crystal & space group & method & theoretical ΔE_g (smallest vertical gap minus band gap, GLLB-SC) [eV] \\
\hline
Nb2Co2GaSb & R3m & GLLB-SC & 0.00 \\
Na3BiZn2O6 & C2/m & GLLB-SC & 0.07 \\
Cs4Ge3Br12 & R-3m & GLLB-SC & 0.07 \\